Simulation summary

Pd2AsSe [P2_1/c], (001) surface plane, 5.7 Å film by r²SCAN (remark: doubtful: the average over energy may be far from the value at the Fermi level itself, and can even change the other way) -> density of states within about 0.2 eV of the Fermi level 0.517 states/eV per atom
AuAg3 [Cmcm], (001) surface plane, 4.7 Å film by GGA-PBEsol -> density of states within about 0.2 eV of the Fermi level 0.273 states/eV per atom
Nb5IrRh4 [P4/mmm], (110) surface plane, 8.0 Å film by r²SCAN -> density of states within about 0.2 eV of the Fermi level 0.970 states/eV per atom
TaWS4 [Pmmn], free-standing 2D crystal, 1 layer by r2SCAN+D3(BJ)+SOC -> density of states within about 0.2 eV of the Fermi level 0.373 states/eV per atom